First-principles data

compound, symmetry, functional, result
tetragonal VMn3Co4, I4/mmm, r²SCAN, V-site V_zz 0.74 ×10²¹ V/m²; V quadrupolar asymmetry parameter η_Q 0.00; magnitude of the V quadrupole coupling constant 0.929 MHz; highest-frequency V NQR line 0.199 MHz; Co-site V_zz 2.16 ×10²¹ V/m²; Co quadrupolar asymmetry parameter η_Q 0.59
CoMn5O12, C2/m, r2SCAN+U+rVV10, Co-site V_zz 12.1 ×10²¹ V/m²; Co quadrupolar asymmetry parameter η_Q 0.00; magnitude of the Co quadrupole coupling constant 123 MHz; highest-frequency Co NQR line 26.4 MHz
monoclinic GdWN3, P2_1/m, r²SCAN, abs(m_spin) on Gd (SOC) 6.83 Bohr magnetons
monoclinic CsAuTl, P2_1/c, r²SCAN, average Bader charge of Cs 0.72 e; average Bader charge of Au -0.76 e; average Bader charge of Tl 0.04 e
tetragonal SrCa4Zn5, P4/mmm, r²SCAN, width of the energy range where the principal components of Re ε differ in sign 0.00 eV; avg. Im ε_inter for λ from 800 to 2500 nm 16
tetragonal Sc2Pt4GaSi3, P-4m2, r²SCAN, closest Pt–Si contact distance 2.29 angstrom; closest Pt–Ga contact distance 2.49 angstrom; closest Sc–Si contact distance 2.99 angstrom
monoclinic C2H8ClNS, P2_1/c, r2SCAN+rVV10, computed E_g (direct) 5.07 eV
Li5ScPd6, Cmmm, r²SCAN, volume-normalised absorption cross-section of a small spherical particle in water over 400–700 nm 21 μm²/μm³; volume-normalised absorption cross-section of a small spherical particle in water over 700–1350 nm 5.8 μm²/μm³
tetragonal GdNi2As2, I4/mmm, r²SCAN, magnitude of the Ni quadrupole coupling constant 5.78 MHz; highest-frequency Ni NQR line 2.89 MHz; As-site V_zz 15.3 ×10²¹ V/m²; As quadrupolar asymmetry parameter η_Q 0.00; magnitude of the As quadrupole coupling constant 115 MHz; highest-frequency As NQR line 57.6 MHz
monoclinic Tl3CeU2Te6, C2/m, r2SCAN+rVV10, volume 36 Å^3/atom
triclinic YAg2GaS4, P1, r²SCAN, r2SCAN band gap without spin-orbit coupling 1.15 eV
hexagonal Sc6PdSb2, P-62m, r²SCAN, N(E_F) including spin-orbit coupling 0.72 per eV per atom